First-principles data

At the r2SCAN+rVV10 with HSE06 band edges level, the cubic ZnSe(110)/rhombohedral CaSnO3(01-12) heterointerface, coincidence cell 2 shows a valence offset (film less substrate) of 1.86 eV and a conduction offset (film less substrate) of -0.599 eV.

At the r2SCAN+rVV10 level, rhombohedral PdCoO2(01-12) on cubic AlAs(110) shows a shortest distance across of 1.81 Å and an interface dipole of 0.334 eV.

At the r2SCAN+rVV10 level, P63/mmc MoS2(0001) on F-43m VFeSb(110) shows a work of separation of 0.915 J/m², a shortest distance across of 2.17 Å and an interface dipole of 0.840 eV.

At the DFT-r2SCAN level, Cu alloyed with Ag (T = 550 K) shows a free energy of segregation to grain boundaries of -0.374 eV, a segregation energy at the deepest site of -0.613 eV and a volume added per dissolved atom of 6.21 Å³.

According to r2SCAN+rVV10, Im-3m Mo(110) on Pca21 HfO2(110), fit 3 (remark: this method failed a lab check: work of separation) has a work of separation of 2.11 J/m².

According to r2SCAN with hybrid band edges, a Si3N4 gate dielectric on GaN (remark: a learned potential made the glass; this method failed a lab check: barrier for electrons) has an electron barrier of 1.59 eV. In the lab, the interface of GaN with Si3N4 shows a conduction band offset of 2.5 eV (Si3N4's edge is the higher, MBE film, in situ XPS).

At the DFT-r2SCAN level, an amorphous SiO2/HfO2 stack with an oxide layer whose cations are 75% gallium and 25% polonium (remark: a learned potential made the glass) shows an added thickness of 2.32 Å and an energy per cation from its crystalline oxide of 0.197 eV.

According to r2SCAN+rVV10 with HSE06 band edges, P63/mmc Hf(10-10) on P2/c MgWO4(010) (remark: this method failed a lab check: a barrier's change between two metals on one substrate) has an electron barrier of 0.325 eV and a hole barrier of 4.49 eV.

At the r2SCAN with HSE06 band edges level, Pd on top of HfSiO4 (remark: a learned potential made the glass; doubtful) shows a hole barrier of 3.43 eV.

According to r2SCAN+rVV10 with HSE06 band edges, the orthorhombic MgTe2O5(010)/tetragonal BaTe2(100) heterointerface has a valence offset (film less substrate) of -2.06 eV and a conduction offset (film less substrate) of 0.130 eV.

At the r2SCAN+rVV10 level, Im-3m Fe(100) on Fm-3m LaSe(100) shows a work of separation of 1.46 J/m², a shortest distance across of 2.55 Å and a contact potential of 1.48 eV.

At the r2SCAN+rVV10 level, cubic Ta(100) on orthorhombic ZnSiN2(010) shows a shortest distance across of 2.09 Å and an interface dipole of -0.423 eV.

At the r2SCAN+rVV10 level, Nb(110) on ThO2(111) (fluorite structure) shows a spacing of 1.58 Å.

At the r2SCAN+rVV10 level, cubic ZnS(100) on rhombohedral CdCN2(01-12) shows a work of separation of 0.702 J/m², a shortest distance across of 2.08 Å and an interface dipole of 0.819 eV.

According to r2SCAN+rVV10, I41/a CaMoO4(112) on P63mc MgTe(10-10) has a work of separation of 0.843 J/m², a shortest distance across of 1.95 Å and an interface dipole of -1.10 eV.

At the r2SCAN+rVV10 level, tetragonal BaMoO4(101) on hexagonal CdSe(10-10) shows a work of separation of 0.467 J/m², a shortest distance across of 2.28 Å and an interface dipole of -1.56 eV.

According to r2SCAN+rVV10, hexagonal Zr(0001) on cubic Ir2P(100) has a work of separation of 6.40 J/m², a shortest distance across of 2.59 Å and a contact potential of -0.749 eV.

According to r2SCAN+rVV10, monoclinic Pt5Se4(001) on monoclinic Gd3BiO3(100) has a shortest distance across of 2.30 Å and an interface dipole of 2.37 eV.

According to HSE06 + SOC, GaN/Al0.375Ga0.625N on GaN(10−10) has an electron barrier from the first layer into the second of 0.364 eV, a calculated first layer's gap of 3.22 eV and a calculated second layer's gap of 3.82 eV.

According to r2SCAN+rVV10 with HSE06 band edges, the hexagonal YCuO2(10-10)/monoclinic Gd3BiO3(001) heterointerface (remark: 4f levels left out) has a valence offset (film less substrate) of -2.89 eV and a conduction offset (film less substrate) of 0.417 eV.

At the G0W0 from r2SCAN level, Ba2CaP2 (Cmcm) shows a calculated excess of the least direct gap over the band gap by G0W0, before the exciton of 0.00 eV.

At the r2SCAN+rVV10 with HSE06 band edges level, 1L-YOI/1L-GaGeTe shows an electron barrier from the lower sheet into the upper of 1.28 eV.

At the r2SCAN+rVV10 level, Im-3m Mo(100) on I4/mmm Sr4As2O(001) (remark: this method failed a lab check: work of separation) shows a work of separation of 1.47 J/m².

According to HSE06 + SOC, AlSb/In0.5Ga0.5P0.5Sb0.5 on In0.5Ga0.5P0.5Sb0.5(001) has an electron barrier from the first layer into the second of -0.475 eV, a hole barrier from the first layer into the second of 0.0732 eV, a calculated first layer's gap of 1.26 eV and a calculated second layer's gap of 0.856 eV.

At the r2SCAN+rVV10 level, orthorhombic SrRuO3(010) on orthorhombic SrHfO3(010) (remark: this method failed a lab check: work of separation) shows a work of separation of 3.26 J/m².

At the r2SCAN+rVV10 level, Pm-3m LaZn(110) on Fm-3m CoSi2(110) shows a work of separation of 3.35 J/m², a shortest distance across of 2.52 Å and a contact potential of -1.78 eV.

According to DFT-r2SCAN, NaWO3 (Pm-3m) has a net magnetic moment of 0.00 μB/atom.

According to r2SCAN+rVV10 with HSE06 band edges, the tetragonal WO3(001)/orthorhombic Rh2O3(100) heterointerface has a valence offset (film less substrate) of -1.17 eV and a conduction offset (film less substrate) of -2.07 eV.

At the r2SCAN+rVV10 level, F-43m GaP(100) on Cmc21 Ca3Ti2O7(100) shows a work of separation of 1.27 J/m², a shortest distance across of 1.90 Å and an interface dipole of 2.68 eV.

At the HSE06 + SOC level, an AlGaAs (Al fraction 0.875)/Al0.875Ga0.125As0.6875Sb0.3125 heterostructure, strained to In0.1875Ga0.8125As (001) shows an electron barrier from the first layer into the second of 0.0698 eV, a hole barrier from the first layer into the second of -0.477 eV, a calculated first layer's gap of 1.88 eV and a calculated second layer's gap of 1.47 eV.

According to r2SCAN+rVV10, Bi3Ga4As (No. 215) has a density of 7.00 g/cm³, an energy above competing phases of 47 meV/atom, a cohesive energy of 2.92 eV/atom and a states at Fermi level of 0.03 per eV per atom.

According to r2SCAN with HSE06 band edges, a FeGe/Si(001) Schottky contact has an electron barrier of 0.451 eV and a hole barrier of 0.668 eV.